First-principles data

HfTi2NbN4 (space group P4mm, tetragonal) | PW91 | computed band gap Eg: 0.00 eV
Cd3SeTe2 (space group P3m1, trigonal), -2.4% uniaxial strain along [0001] | LDA | computed band gap Eg: 0.29 eV
AlAs (space group R-3m), on the lattice of AlSb | revTPSS | computed band gap Eg: 0.00 eV; vs observed: unstrained AlAs (cubic, F-43m): band gap = 2.16 eV (indirect)
YAgTe2 (space group P-421m, tetragonal), -1% uniaxial strain along [110] | GLLB-SC | computed band gap Eg: 1.61 eV